{"formula": "4H-SiC", "sg": "P6_3mc", "case": "Pt_Si defect, 4H polytype, hexagonal (h) Si site, charge -1, 3 unpaired electrons, no free-carrier scattering, 1e20 defects/cm³, averaged over directions", "xc": "PBEsol (partly with r²SCAN force constants) + T-matrix and Boltzmann transport", "remark": "the same calculation in r2SCAN missed its lab check on dopants that give free carriers; the defect's scattering is probably a little low; leaves out scattering by the defect's spin or reorientation; from a small supercell, whose images affect the defect strongly", "κ_L at 200 K [W/(m·K)]": 166, "κ_L at 400 K [W/(m·K)]": 105, "κ_L at 600 K [W/(m·K)]": 78.6}